DFT (PBEsol) predicts that SnSiGe2 in Cm has a bulk modulus of 65 GPa.

PET-OMat-S (machine-learned potential) gives tetragonal LaEuVPO8 in I-4m2 a bulk modulus of 96 GPa.

BLYP predicts that Cs2PtI6 in Fm-3m has a bulk modulus of 11 GPa.

PET-OMat-S (machine-learned potential) predicts that rhombohedral TiTaC in R3m has a bulk modulus of 173 GPa.

SevenNet-l3i5 (machine-learned potential) predicts that orthorhombic TiIrO4 in Cmmm has a bulk modulus of 233 GPa.

DFT (PBE) gives monoclinic Y2Sc2AlN5 in Cm a bulk modulus of 165 GPa.

PET-OMat-S+D3(BJ) (machine-learned potential) predicts that MoSeTe in Pnma has a bulk modulus of 54 GPa.

MACE-MPA-0 (machine-learned potential) predicts that hexagonal Hf12CoAgBi4 in P-62m has a bulk modulus of 112 GPa.

PET-MAD-S 1.6 (machine-learned potential) predicts that TaNbN2 in Imm2 has a bulk modulus of 272 GPa.

DFT (PBEsol) predicts that tetragonal Al3As2Sb in I-4m2 has a bulk modulus of 65 GPa.

MACE-MPA-0 (machine-learned potential) predicts that orthorhombic RhIrO4 in Cmmm has a bulk modulus of 219 GPa.

MACE-MPA-0+D3(BJ) (machine-learned potential) gives trigonal YScInN3 in P3m1 a bulk modulus of 174 GPa.